Simulation summary

TiHF adsorbed on the N/Ti-terminated TiN(100) surface; r2SCAN+rVV10//rev-vdW-DF2 (remark: the same calculation in rev-vdW-DF2 missed its lab check); ΔE_f vs. Ti(s) and HF(g) -1.89 eV
low-density a-InGaZnO4 (ρ = 5.53 g/cm³), Zn atom (bonded to 4 O; 3.54 Å from the defect) at an O vacancy holding two H (charge +2; as one H on metal and a hydroxyl; the missing O was bonded to 4 In; nearest metals In at 2.3 Å, In at 2.3 Å, In at 2.3 Å, In at 2.6 Å and Ga at 3.6 Å); LAK on r2SCAN geometries (remark: such values missed their lab check; a learned potential made the glass); ⁶⁷Zn quadrupole coupling C_Q (eQV_zz/h) 26.3 MHz
hydroxylated (101) surface of α-cristobalite SiO2, 4.9 OH nm⁻², all single silanols, reaction Hf-O-H* + SiH(NMe2)3 → Hf-O-SiH(NMe2)2* + HNMe2 (next cycle's ligand exchange; following O-H* + HfCl4 → O-HfCl3* + HCl and then O-HfCl3* + H2O → O-HfCl2(OH)* + HCl and then O-HfCl2(OH)* + H2O → O-HfCl(OH)2* + HCl and then O-HfCl(OH)2* + H2O → O-Hf(OH)3* + HCl; the grafted Hf is bonded to one O and one OH of the surface), A = 1.63 nm² per surface cell; HSE06-D3(BJ)//r2SCAN+rVV10 (remark: r2SCAN+rVV10 missed its lab check on barriers); barrier height referenced to the adsorbed state 0.67 eV; energy of the transition state above the separated reactants -0.50 eV; backward barrier from the adsorbed products 1.14 eV; effective energy barrier including the desorption step (largest climb from any state to any later state) 0.67 eV
reaction Al(Me-amd)* → Al* + Me-amd* on Ru(10-15), Me-amd: N,N'-dimethylacetamidinate; harmonic transition-state theory on r2SCAN+rVV10//rev-vdW-DF2 (remark: the same calculation in rev-vdW-DF2 missed its lab check on barriers); decadic logarithm of the forward rate coefficient in s⁻¹ at 200 °C 9.6; decadic logarithm of the forward rate coefficient in s⁻¹ at 300 °C 10.3; decadic logarithm of the forward rate coefficient in s⁻¹ at 400 °C 10.7; log10 of the site-normalized backward rate constant in s⁻¹ at unit coverages, 300 °C 6.7
gaseous Ga(C4H11N)H3 (C4H11N has SMILES CC(C)(C)N), from the crystal with space group Pnma, 4 formula units per primitive cell; rev-vdW-DF2; permanent electric dipole moment (μ) 5.21 D; average gallium–nitrogen bond length 2.163 Å
two-atom system of uncharged He and Lu in free space, lowest electronic state found, classical scattering, repulsive part of the potential, vs. center-of-mass energy; scalar-relativistic CCSD(T) (remark: not checked against measurements; less sure, as one determinant describes the pair poorly); momentum transfer cross-section σ_mt at a collision energy of 100 eV 1.72 Å²; momentum transfer cross-section σ_mt at a collision energy of 300 eV 0.877 Å²; momentum transfer cross-section σ_mt at a collision energy of 1000 eV 0.377 Å²; momentum transfer cross-section σ_mt at a collision energy of 3000 eV 0.153 Å²
amorphous HfO2 with 6.7 OH per nm², reaction MoO2Cl2 → MoO2Cl* + Cl*, 1.19 nm² cell; r2SCAN+rVV10 (remark: not checked against measurements; one patch of a glass that a learned potential made; other bonds change too); ΔE_rxn (separated reactants → adsorbed products) -1.87 eV
HNMe2 adsorbed on Si(110), with one H on each top Si atom, adsorbed without dissociation, 0.80/nm²; rev-vdW-DF2//r2SCAN+rVV10 (remark: not checked against measurements); adsorption energy, defined as E(adsorbate/surface) − E(surface) − E(free adsorbate) -0.33 eV
bare Mo(110), ordered monolayer of the phosphonic acid C11H25O4P (R-PO(OH)2 → RPO3H* + ½ H2, R = 11-hydroxyundecyl), 3.58 molecules per nm², 1 per cell; rev-vdW-DF2 (remark: this kind of calculation missed its lab check); adlayer thickness from the outermost atom of the uncoated surface to that of the adsorbates, disregarding hydrogen 12.3 Å
amorphous In-Ga-Zn oxide (In:Ga:Zn = 1:1:4), Zn atom (bonded to 4 O; 3.83 Å from the defect) at interstitial H (charge -1; as a hydroxyl; nearest metals Zn at 2.4 Å, Zn at 2.5 Å, Ga at 2.5 Å, Ga at 2.8 Å and In at 3.2 Å); DFT (r2SCAN) (remark: not checked against measurements; a learned potential made the glass; it may ionize in a larger cell; metals trap two of the electrons, and in HSE06 such forms are almost never as stable as charge +1; includes a lasting rearrangement of the glass; without the cell's charged background, about 0.2 eV higher per unit of positive charge; with the core hole its sign may differ); Zn 1s binding energy shift in the initial-state approximation, relative to the Zn mean in the pristine film -0.01 eV; initial-state Zn 1s core-level shift (CLS) from the same atom's binding energy in the pristine structure 0.06 eV
orthorhombic tungsten monoboride, monocrystalline with (011) top facet, current flow in the plane of that facet and normal to [100], zero surface specularity; r2SCAN + a Boltzmann size-effect model (remark: not checked against measurements; its bulk resistivity comes from a calculation that missed its lab check); film resistivity ρ at t = 5 nm, T = 295 K 19.4 μΩ-cm; film resistivity ρ at t = 10 nm, T = 295 K 15.8 μΩ-cm; film resistivity ρ at t = 20 nm, T = 295 K 13.9 μΩ-cm
reaction cyclo[CH(SiCl)CHCHCHCH]* → (Cp)* + SiCl* on TaSi2(10-12); non-spin-polarized r2SCAN+rVV10//rev-vdW-DF2 in VASP (remark: the same calculation in rev-vdW-DF2 missed its lab check; these minima needn't be the lowest); intrinsic forward barrier from the minimum immediately before the transition state 0.185 eV; barrier of the reverse reaction from the nearest minimum on the product side of the transition state 0.130 eV
gold (Au) [Fm-3m, cubic], isolated [110] wire in vacuum, 0.48 nm in diameter,, 3 atoms in one repeat length; DFT (r2SCAN); Fermi-level DOS per atom 0.540 states/(eV atom)
a-InZnO (In:Zn = 1:3), Zn atom (with a share of the trapped electrons; neighbours O at 1.95 and 1.96 Å; nearest metal In at 2.72 Å; 1.53 Å from the defect) at an O vacancy holding one H (charge -1; as H on metal; the missing O was bonded to 1 In and 3 Zn; nearest metals Zn at 1.5 Å, Zn at 2.0 Å, Zn at 2.1 Å, In at 2.1 Å and In at 3.5 Å); DFT (r2SCAN) (remark: a learned potential made the glass; it may ionize in a larger cell; metals trap two of the electrons, and in HSE06 such forms are almost never as stable as charge +1); change in atomic-sphere s occupancy Δn_s (same atom, with the defect minus without) 0.09
WCl3Br → WCl3 + Br (gas phase); CCSD(T)//ωB97X-D3(BJ) (remark: not checked against measurements); dissociation energy at 0 K 3.13 eV
gaseous Rh(NO), name: nitrosylrhodium; B2GP-PLYP-D3(BJ)//ωB97X-D3(BJ) (remark: not checked against measurements; the double hybrid and the other functionals disagree; spin-contaminated; an electronic state is unsure); vertical ionisation energy (VIE) 9.27 eV